{"compound": "Ti₂MoSi₂", "space_group": "P4/mbm, #127", "method": "r²SCAN", "lattice constant a [Å]": 6.513, "lattice constant c [Å]": 3.476}
{"compound": "Ruddlesden-Popper Ba2SnO4", "space_group": "I4/mmm", "system": "Mo substituting for Sn, 1 in 5", "method": "r²SCAN", "lattice constant a [Å]": 4.151, "lattice constant c [Å]": 13.29, "mean distance from the doped site to its 6 nearest neighbours [Å]": 2.048, "change in volume per atom [%]": -0.498}